ScTi$_5$Fe$_4$Cu$_2$ (I4/mmm) by r²SCAN → mean atomic volume 13.6 A^3/atom
MnRhPdGa (F-43m) by r²SCAN → a 6.095 Å, density 9.800 g/cm3, average distance from each atom to its closest neighbor 2.639 Å
BaCuSbTe3 (P21/m) by HSE06 → calculated band gap 1.05 eV
CaCoOS (Cmc2$_1$) by LDA → calculated band gap 0.00 eV